DFT results

crystal; symmetry; system; functional; remark; substitution energy [eV]
Zr3Te2; I4/mmm; Se substituting for Te, 1 in 10; PET-OMat-S (machine-learned potential); doubtful: it includes the strain energy of another functional's geometry; -0.7
Ti4Si2CN; P-3m1; substitutional Ge on the Si site (GeSi), 1/8 substitution; DFT-LDA; doubtful: it includes the strain energy of another functional's geometry; 0.0